DFT results

Within r²SCAN, B10Co10Fe67Hf13 glass (remark: a learned potential made the glass) is found to have a harmonic lattice specific heat CV at 100 K of 0.194 J/(g K), a harmonic lattice specific heat CV at 150 K of 0.260 J/(g K), a harmonic lattice specific heat CV at 200 K of 0.297 J/(g K), a harmonic lattice specific heat CV at 250 K of 0.318 J/(g K), a harmonic lattice specific heat CV at room temperature of 0.331 J/(g K) and a harmonic lattice specific heat CV at 400 K of 0.346 J/(g K). amorphous Hf0.9Al0.1OxNy (N/(N+O) = 0.14) was studied in r²SCAN+rVV10 (remark: a learned potential made the glass), where its harmonic lattice specific heat CV at 500 K equals 0.325 J/(g K) and its harmonic lattice specific heat CV at 600 K equals 0.337 J/(g K). Within r²SCAN+rVV10, amorphous Si0.62H0.22B0.16 (ρ = 1.981 g/cm³) (remark: a learned potential made the glass) is found to have a harmonic lattice specific heat CV at 500 K of 1.05 J/(g K) and a harmonic lattice specific heat CV at 600 K of 1.10 J/(g K). amorphous TiO2-Ta2O5-Sc2O3-ZrO2 (13.8 mol% Ta2O5, 6 mol% Sc2O3 and 6 mol% ZrO2, balance TiO2) was studied in r²SCAN+rVV10 (remark: a learned potential made the glass), where its harmonic lattice specific heat CV at 100 K equals 0.185 J/(g K), its harmonic lattice specific heat CV at 150 K equals 0.293 J/(g K), its harmonic lattice specific heat CV at 200 K equals 0.380 J/(g K), its harmonic lattice specific heat CV at 250 K equals 0.445 J/(g K), its harmonic lattice specific heat CV at room temperature equals 0.494 J/(g K) and its harmonic lattice specific heat CV at 400 K equals 0.557 J/(g K). Within r²SCAN+rVV10, amorphous Al2O3-doped SiO2 (17 mol% Al2O3) (remark: a learned potential made the glass) is found to have a harmonic lattice specific heat CV at 500 K of 0.981 J/(g K) and a harmonic lattice specific heat CV at 600 K of 1.04 J/(g K). amorphous Ge23Sb18Se59 was studied in r²SCAN+rVV10 (remark: a learned potential made the glass), where its harmonic lattice specific heat CV at 100 K equals 0.211 J/(g K), its harmonic lattice specific heat CV at 150 K equals 0.247 J/(g K), its harmonic lattice specific heat CV at 200 K equals 0.265 J/(g K), its harmonic lattice specific heat CV at 250 K equals 0.274 J/(g K), its harmonic lattice specific heat CV at room temperature equals 0.280 J/(g K) and its harmonic lattice specific heat CV at 400 K equals 0.285 J/(g K). Within r²SCAN+rVV10, amorphous As28Ge28Se21Te23 (remark: a learned potential made the glass) is found to have a harmonic lattice specific heat CV at 100 K of 0.203 J/(g K), a harmonic lattice specific heat CV at 150 K of 0.240 J/(g K), a harmonic lattice specific heat CV at 200 K of 0.258 J/(g K), a harmonic lattice specific heat CV at 250 K of 0.267 J/(g K), a harmonic lattice specific heat CV at room temperature of 0.273 J/(g K) and a harmonic lattice specific heat CV at 400 K of 0.278 J/(g K). Within r²SCAN+rVV10, amorphous Ge5Se31Te64 (remark: a learned potential made the glass) is found to have a harmonic lattice specific heat CV at 500 K of 0.225 J/(g K) and a harmonic lattice specific heat CV at 600 K of 0.226 J/(g K). Within r²SCAN+rVV10, amorphous Si0.21C0.63N0.16 (ρ = 2.196 g/cm³) (remark: a learned potential made the glass) is found to have a harmonic lattice specific heat CV at 100 K of 0.181 J/(g K), a harmonic lattice specific heat CV at 150 K of 0.344 J/(g K), a harmonic lattice specific heat CV at 200 K of 0.503 J/(g K), a harmonic lattice specific heat CV at 250 K of 0.648 J/(g K), a harmonic lattice specific heat CV at room temperature of 0.775 J/(g K) and a harmonic lattice specific heat CV at 400 K of 0.977 J/(g K). amorphous Al2O3-Nb2O5 (29 mol% Nb2O5, balance Al2O3) was studied in r²SCAN+rVV10 (remark: a learned potential made the glass), where its harmonic lattice specific heat CV at 100 K equals 0.200 J/(g K), its harmonic lattice specific heat CV at 150 K equals 0.339 J/(g K), its harmonic lattice specific heat CV at 200 K equals 0.457 J/(g K), its harmonic lattice specific heat CV at 250 K equals 0.553 J/(g K), its harmonic lattice specific heat CV at room temperature equals 0.627 J/(g K) and its harmonic lattice specific heat CV at 400 K equals 0.728 J/(g K). Within r²SCAN+rVV10, amorphous Sn75W13In12 oxide (remark: a learned potential made the glass) is found to have a harmonic lattice specific heat CV at 500 K of 0.425 J/(g K) and a harmonic lattice specific heat CV at 600 K of 0.440 J/(g K). Within r²SCAN+rVV10, amorphous P2O5/Li2O-doped SiO2 (10.5 mol% P2O5 and 6.4 mol% Li2O) (remark: a learned potential made the glass) is found to have a harmonic lattice specific heat CV at 500 K of 1.00 J/(g K) and a harmonic lattice specific heat CV at 600 K of 1.07 J/(g K). Within r²SCAN+rVV10, amorphous Zr0.33Si0.31Ti0.19Hf0.17O2 (remark: a learned potential made the glass) is found to have a harmonic lattice specific heat CV at 500 K of 0.580 J/(g K) and a harmonic lattice specific heat CV at 600 K of 0.606 J/(g K). amorphous Al0.56Si0.44OxNy (N/(N+O) = 0.05) was studied in r²SCAN+rVV10 (remark: a learned potential made the glass), where its harmonic lattice specific heat CV at 500 K equals 0.993 J/(g K) and its harmonic lattice specific heat CV at 600 K equals 1.05 J/(g K). amorphous Ta2O5-BaO-TiO2-GeO2 (25 mol% Ta2O5, 21.2 mol% TiO2 and 15 mol% GeO2, balance BaO) was studied in r²SCAN+rVV10 (remark: a learned potential made the glass), where its harmonic lattice specific heat CV at 100 K equals 0.161 J/(g K), its harmonic lattice specific heat CV at 150 K equals 0.225 J/(g K), its harmonic lattice specific heat CV at 200 K equals 0.274 J/(g K), its harmonic lattice specific heat CV at 250 K equals 0.310 J/(g K), its harmonic lattice specific heat CV at room temperature equals 0.338 J/(g K) and its harmonic lattice specific heat CV at 400 K equals 0.374 J/(g K). amorphous Si0.58Ca0.42OxNy (N/(N+O) = 0.18) was studied in r²SCAN+rVV10 (remark: a learned potential made the glass), where its harmonic lattice specific heat CV at 100 K equals 0.275 J/(g K), its harmonic lattice specific heat CV at 150 K equals 0.428 J/(g K), its harmonic lattice specific heat CV at 200 K equals 0.549 J/(g K), its harmonic lattice specific heat CV at 250 K equals 0.646 J/(g K), its harmonic lattice specific heat CV at room temperature equals 0.723 J/(g K) and its harmonic lattice specific heat CV at 400 K equals 0.834 J/(g K). amorphous Ge29As22Te49 was studied in r²SCAN+rVV10 (remark: a learned potential made the glass), where its harmonic lattice specific heat CV at 500 K equals 0.246 J/(g K) and its harmonic lattice specific heat CV at 600 K equals 0.247 J/(g K). amorphous Al79Si16Ti5 oxide was studied in r²SCAN+rVV10 (remark: a learned potential made the glass), where its harmonic lattice specific heat CV at 500 K equals 0.992 J/(g K) and its harmonic lattice specific heat CV at 600 K equals 1.05 J/(g K). amorphous Ga63Zn37 oxide was studied in r²SCAN+rVV10 (remark: a learned potential made the glass), where its harmonic lattice specific heat CV at 500 K equals 0.578 J/(g K) and its harmonic lattice specific heat CV at 600 K equals 0.598 J/(g K). Within r²SCAN+rVV10, amorphous B71N29 (ρ = 2.458 g/cm³) (remark: a learned potential made the glass) is found to have a harmonic lattice specific heat CV at 100 K of 0.153 J/(g K), a harmonic lattice specific heat CV at 150 K of 0.346 J/(g K), a harmonic lattice specific heat CV at 200 K of 0.560 J/(g K), a harmonic lattice specific heat CV at 250 K of 0.768 J/(g K), a harmonic lattice specific heat CV at room temperature of 0.957 J/(g K) and a harmonic lattice specific heat CV at 400 K of 1.26 J/(g K). Within r²SCAN, amorphous Co64Fe26B10 (remark: a learned potential made the glass; some cells are partly ordered) is found to have a harmonic lattice specific heat CV at 500 K of 0.448 J/(g K) and a harmonic lattice specific heat CV at 600 K of 0.454 J/(g K). Within r²SCAN+rVV10, amorphous Ge5Te80Se15 (remark: a learned potential made the glass) is found to have a harmonic lattice specific heat CV at 500 K of 0.210 J/(g K) and a harmonic lattice specific heat CV at 600 K of 0.211 J/(g K). Within r²SCAN+rVV10, amorphous Ga48In28Sn24 oxide (remark: a learned potential made the glass) is found to have a harmonic lattice specific heat CV at 500 K of 0.486 J/(g K) and a harmonic lattice specific heat CV at 600 K of 0.503 J/(g K). Within r²SCAN+rVV10, amorphous SiO2-La2O3-Nb2O5-Al2O3 (16.8 mol% La2O3, 13.3 mol% Nb2O5 and 9.8 mol% Al2O3, balance SiO2) (remark: a learned potential made the glass) is found to have a harmonic lattice specific heat CV at 500 K of 0.626 J/(g K) and a harmonic lattice specific heat CV at 600 K of 0.657 J/(g K). Within r²SCAN+rVV10, amorphous Ta0.95Si0.05O2.475 (remark: a learned potential made the glass) is found to have a harmonic lattice specific heat CV at 100 K of 0.130 J/(g K), a harmonic lattice specific heat CV at 150 K of 0.189 J/(g K), a harmonic lattice specific heat CV at 200 K of 0.235 J/(g K), a harmonic lattice specific heat CV at 250 K of 0.270 J/(g K), a harmonic lattice specific heat CV at room temperature of 0.297 J/(g K) and a harmonic lattice specific heat CV at 400 K of 0.333 J/(g K). Within r²SCAN+rVV10, amorphous As36Se64 (remark: a learned potential made the glass) is found to have a harmonic lattice specific heat CV at 500 K of 0.316 J/(g K) and a harmonic lattice specific heat CV at 600 K of 0.318 J/(g K). Within r²SCAN+rVV10, amorphous La oxynitride with 21% N (remark: a learned potential made the glass) is found to have a harmonic lattice specific heat CV at 100 K of 0.176 J/(g K), a harmonic lattice specific heat CV at 150 K of 0.239 J/(g K), a harmonic lattice specific heat CV at 200 K of 0.278 J/(g K), a harmonic lattice specific heat CV at 250 K of 0.304 J/(g K), a harmonic lattice specific heat CV at room temperature of 0.320 J/(g K) and a harmonic lattice specific heat CV at 400 K of 0.339 J/(g K). Within r²SCAN+rVV10, amorphous SnO2-GeO2-In2O3 (33.7 mol% GeO2 and 16.3 mol% In2O3, balance SnO2) (remark: a learned potential made the glass) is found to have a harmonic lattice specific heat CV at 100 K of 0.167 J/(g K), a harmonic lattice specific heat CV at 150 K of 0.248 J/(g K), a harmonic lattice specific heat CV at 200 K of 0.312 J/(g K), a harmonic lattice specific heat CV at 250 K of 0.360 J/(g K), a harmonic lattice specific heat CV at room temperature of 0.396 J/(g K) and a harmonic lattice specific heat CV at 400 K of 0.444 J/(g K). Fe74Si16Ta10 glass was studied in r²SCAN (remark: a learned potential made the glass), where its harmonic lattice specific heat CV at 500 K equals 0.376 J/(g K) and its harmonic lattice specific heat CV at 600 K equals 0.381 J/(g K). Within r²SCAN+rVV10, amorphous SiO2-La2O3-Al2O3 (23.1 mol% La2O3 and 5.1 mol% Al2O3, balance SiO2) (remark: a learned potential made the glass) is found to have a harmonic lattice specific heat CV at 100 K of 0.205 J/(g K), a harmonic lattice specific heat CV at 150 K of 0.300 J/(g K), a harmonic lattice specific heat CV at 200 K of 0.376 J/(g K), a harmonic lattice specific heat CV at 250 K of 0.436 J/(g K), a harmonic lattice specific heat CV at room temperature of 0.485 J/(g K) and a harmonic lattice specific heat CV at 400 K of 0.555 J/(g K). amorphous Ga30Ge39Se31 was studied in r²SCAN+rVV10 (remark: a learned potential made the glass), where its harmonic lattice specific heat CV at 100 K equals 0.222 J/(g K), its harmonic lattice specific heat CV at 150 K equals 0.273 J/(g K), its harmonic lattice specific heat CV at 200 K equals 0.298 J/(g K), its harmonic lattice specific heat CV at 250 K equals 0.312 J/(g K), its harmonic lattice specific heat CV at room temperature equals 0.319 J/(g K) and its harmonic lattice specific heat CV at 400 K equals 0.327 J/(g K). amorphous TiO2-GeO2-Ta2O5 (36.9 mol% GeO2 and 11.7 mol% Ta2O5, balance TiO2) was studied in r²SCAN+rVV10 (remark: a learned potential made the glass), where its harmonic lattice specific heat CV at 100 K equals 0.192 J/(g K), its harmonic lattice specific heat CV at 150 K equals 0.291 J/(g K), its harmonic lattice specific heat CV at 200 K equals 0.368 J/(g K), its harmonic lattice specific heat CV at 250 K equals 0.429 J/(g K), its harmonic lattice specific heat CV at room temperature equals 0.474 J/(g K) and its harmonic lattice specific heat CV at 400 K equals 0.536 J/(g K).